DFT results

* hydroxylated α-Al2O3(0001), with 15.3 bridging OH per nm², then modified (OH replaced by Cl: 15.3 per nm²), recoil ejection of Al2Cl5 from the surface, Al2Cl5 launched as a whole along the outward normal, its Al having 2 bonds to surface Cl and lying 1.71 Å below the outermost atom, 1.37 nm² surface cell, T = 0 K: r2SCAN mean length of its Al-Cl bonds to the surface (before the kick) 2.30 Å, mean Al-Cl bond length within the group (before the kick) 2.20 Å, total Bader charge of the group (before the kick) 0.80 e, Bader charge of the kicked Al (before the kick) 2.39 e, mean Bader charge of the Cl bonded to it (before the kick) -0.81 e